Compound; Space group; System; Functional; Remark; Result
γ-zirconium monohydride; P4₂/mmc; -; DFT (LDA); -; electronic DOS in a window of about ±0.2 eV centered on the Fermi energy 0.552 states/eV per atom
vacancy-ordered double perovskite cesium hafnium bromide(111) surface; Fm3̄m; 6.2 Å film; r2SCAN+rVV10+SOC; -; CBM depth below vacuum 2.78 eV
rhombohedral BaIrIn₂; R3m; -; hybrid DFT (HSE06); -; "electronic DOS in a window of about ±0.2 eV centered on the Fermi energy 0.476 states/eV per atom; mean Fermi speed 4.940 10⁵ m/s"
orthorhombic Ti₃AlC; Cmcm; neutral Al-site vacancy (V(Al)), 30-atom cell; DFT (r2SCAN); -; electronic DOS in a window of about ±0.4 eV centered on the Fermi energy 0.692 states/eV per atom
tetragonal CoNiCu; P4/nmm; -; DFT (LDA); -; magnetic moment 0.67 μB/atom
orthorhombic BaZnCl₄(001) surface; Pbcn; 10.2 Å film; DFT (r2SCAN); -; CBM depth below vacuum 2.54 eV
Mg5LaY2; I4/mmm; (100) surface, 13.2 Å film; DFT-PBEsol; -; calculated band gap 0.00 eV
Rb2NiSb2; -; (100) film, about 7 Å thick (on the ordered crystal's own axes), with Bi for the outermost Sb; HLE16; -; valence band maximum below the vacuum level 2.84 eV
Ti2V2C3; C2/m; (001) surface, 14.8 Å film; DFT (r2SCAN); -; magnetic moment 0.12 μB/atom
Pt4S2Se3Te3; Pm; neutral Se-on-Te antisite (site 3 of 3), 24-atom cell, from the pure elements; hybrid DFT (HSE06); doubtful: it includes the strain energy of another functional's geometry; defect formation enthalpy ΔH_f -0.05 eV
orthorhombic Ca₂CuO₃ (dicalcium cuprate); Immm; (100) facet, 6.5 Å film; DFT (LDA); -; work function Φ 2.76 eV
HfTe3; P21/m; S substituting for Te (site 1 of 3), 1 in 24; HSE06+D3(BJ); doubtful: it includes the strain energy of another functional's geometry; ΔE_sub -0.80 eV
orthorhombic platinum silicide; Pnma; Li-on-Pt substitution (Li(Pt)), 1 in 16; SOGGA; doubtful: it includes the strain energy of another functional's geometry; ΔE_sub 1.11 eV
hexagonal Ti₄InC₂P; P6̄m2; Mg-on-Ti substitution (Mg(Ti)) (site 2 of 2), 1 in 16; DFT (LDA); -; electronic DOS in a window of about ±0.4 eV centered on the Fermi energy 0.519 states/eV per atom
monoclinic BaPtAuBiSb; P2₁/m; -; DFT-PBEsol; without LO-TO splitting; highest optical phonon frequency at Γ 176 cm⁻¹
orthorhombic Pb₄S₃Se; Pmmn; -; PET-OMat-S (machine-learned potential); -; heat of formation -0.55 eV atom⁻¹
hexagonal Ti₂SnN; P6₃/mmc; Pb-on-Sn substitution (Pb(Sn)), 1 in 8; DFT (r2SCAN); -; "lattice constant a 3.167 angstrom; c 13.42 angstrom; mean dopant–neighbour distance over the 12 closest atoms 3.069 angstrom; change in average atomic volume 0.716 %"
monoclinic GaAl₂P₂Sb(010) surface; Cm; 4.0 Å film; hybrid DFT (HSE06); -; CBM depth below vacuum 3.49 eV
MgCd3STe3; P3m1; (11-20) surface, 6.7 Å film; DFT-PBEsol; -; CBM depth below vacuum 3.55 eV
YPd6Sb; P4/mmm; Pb substituting for Sb, 1 in 4; DFT (r2SCAN); -; ΔE_sub 0.13 eV
tetragonal V₃Si₂; P4/mbm; -; PET-MAD-S 1.6 (machine-learned potential); -; incompressibility 177 GPa
hexagonal Sc₆NiGa₂; P6̄2m; neutral Sc-site vacancy (V(Sc)) (14-fold site), 27-atom cell; r2SCAN+rVV10; -; "electronic DOS in a window of about ±0.4 eV centered on the Fermi energy 0.828 states/eV per atom; electron spin polarization in an energy window around E_F 27.79 %; maximum atom-resolved spin moment 0.379 μB"
tetragonal CdHg₃Te₄; I4̄2m; -; DFT (r2SCAN); -; "Hill-averaged shear modulus G_H 13.66 GPa; Hill-averaged Young's modulus 36.80 GPa; elastic constant C11 50.57 GPa; elastic constant C12 34.84 GPa; elastic constant C13 34.90 GPa; elastic constant C33 50.72 GPa"
orthorhombic Mn₂SnPb₃; Fmm2; -; PBEsol+DMFT; -; "largest persistent d-electron local moment in the paramagnet 3.103 μB; maximum instantaneous local moment of a d shell 3.348 μB"